Computed values

HSE06@PBE run on GeSi2(001) (C2/m), hydrogen-terminated film, 3.8 Å thick finished: ionisation energy = 5.40 eV
DFT (PBEsol) run on CdSnP2(11-20) (R3m), 4.2 Å slab finished: ionisation energy = 5.52 eV
PBEsol+D3(BJ) run on SbAsO4 (P2_1/m), freestanding sheet, 2 monolayers finished: ionisation energy = 6.22 eV
DFT (r2SCAN) run on Ga3AlN3P (Cm), (010) surface, 5.0 Å film finished: ionisation energy = 5.53 eV
HSE06@PBE run on MgZnO2 (P3m1), (11-20) surface, 4.9 Å film finished: ionisation energy = 7.12 eV
DFT-LDA run on layered hexagonal AlN(0001), 14.6 Å slab finished: ionisation energy = 5.51 eV; vs lab value: AlN (P63mc): ionisation energy = 9.5 eV (air-exposed epitaxial film, unchanged after sputter and anneal, synchrotron ARUPS)
DFT (PBEsol) run on C, P_{C} center in a sheet, 1 out of 32 finished: ionisation energy = 4.42 eV
HSE06@PBE run on HfSSe (P3m1), freestanding sheet, 3 monolayers finished: ionisation energy = 6.12 eV
DFT (PBEsol) run on Ga3PAsSb(010) (Cm), 8.1 Å slab finished: ionisation energy = 4.93 eV
DFT (r2SCAN) run on Cd2SSe(11-20) (P3m1), 8.4 Å slab finished: ionisation energy = 6.25 eV
DFT (PBEsol) run on Sc2S3(010) (C2/m), 10.9 Å slab finished: ionisation energy = 5.53 eV
DFT (PBEsol) run on AlBN2(11-20) (P3m1), 8.6 Å slab finished: ionisation energy = 5.19 eV